First-principles data

Calculations on NaFe3O5 [Pnnm] with r2SCAN+U yield a maximum atomic magnetic moment μ_max of 3.94 Bohr magnetons, a magnetisation μ0M of 0.00 T and an energy change from FM to the most stable non-FM ordering of -188 meV per magnetic atom.
With r²SCAN, we obtain for Co₂Zn₇Cd₃TlLiS₁₃ [Cm] a maximum atomic magnetic moment μ_max of 2.35 Bohr magnetons, a magnetisation μ0M of 0.00 T and an energy change from FM to the most stable non-FM ordering of -79.4 meV per magnetic atom.
Calculations on Fe₂YNaC₄ [Amm2] with r²SCAN yield a maximum atomic magnetic moment μ_max of 2.16 Bohr magnetons, a magnetisation μ0M of 0.48 T, a Fermi-level spin polarization magnitude of 62 % and an energy change from FM to the most stable non-FM ordering of 6 meV per magnetic atom.
With r²SCAN, we obtain for La₃O₄ [R-3m] (remark: the magnetic order is undecided) a maximum atomic magnetic moment μ_max of 0.08 Bohr magnetons, a magnetisation μ0M of 0.04 T and a Fermi-level spin polarization magnitude of 17 %.
With r²SCAN, we obtain for FeNbHf₂ [P-3m1] (remark: the magnetic order is undecided) a maximum atomic magnetic moment μ_max of 2.54 Bohr magnetons, a magnetisation μ0M of 0.28 T, a Fermi-level spin polarization magnitude of 1 % and an energy change from FM to the most stable non-FM ordering of 0.0 meV per magnetic atom.
Calculations on lammerite (Cu3(AsO4)2) [P21/c] with r2SCAN+U yield a maximum atomic magnetic moment μ_max of 0.74 Bohr magnetons, a magnetisation μ0M of 0.00 T and an energy change from FM to the most stable non-FM ordering of -10 meV per magnetic atom.
With PBEsol, we obtain for Zn₅AgCo₄ [C222₁] a maximum atomic magnetic moment μ_max of 1.28 Bohr magnetons, a magnetisation μ0M of 0.46 T, a Fermi-level spin polarization magnitude of 0.00 % and an energy change from FM to the most stable non-FM ordering of 28 meV per magnetic atom.
With r²SCAN, we obtain for Cu₂Eu₃Se₄ [C2/m] a maximum atomic magnetic moment μ_max of 6.84 Bohr magnetons, a magnetisation μ0M of 1.10 T, a Fermi-level spin polarization magnitude of 99 % and an energy change from FM to the most stable non-FM ordering of 7 meV per magnetic atom.
Calculations on VNbS₃ [P-1] with r2SCAN+rVV10 yield a maximum atomic magnetic moment μ_max of 1.77 Bohr magnetons, a magnetisation μ0M of 0.00 T and a Fermi-level spin polarization magnitude of 0.00 %.
With r²SCAN, we obtain for Al₃Pd₂O₇ [C2/m] (remark: the magnetic order is undecided) a maximum atomic magnetic moment μ_max of 0.81 Bohr magnetons, a magnetisation μ0M of 0.00 T, a Fermi-level spin polarization magnitude of 0.00 % and an energy change from FM to the most stable non-FM ordering of 0.0 meV per magnetic atom.
Calculations on Ir₂Co₄MnB₅ [P-3m1] with r²SCAN yield a maximum atomic magnetic moment μ_max of 3.68 Bohr magnetons, a magnetisation μ0M of 0.00 T, a Fermi-level spin polarization magnitude of 0.00 % and an energy change from FM to the most stable non-FM ordering of -11 meV per magnetic atom.
With r²SCAN, we obtain for RuIr2O6 [P42/mnm] a maximum atomic magnetic moment μ_max of 0.55 Bohr magnetons, a magnetisation μ0M of 0.03 T, a Fermi-level spin polarization magnitude of 3 % and an energy change from FM to the most stable non-FM ordering of 15 meV per magnetic atom.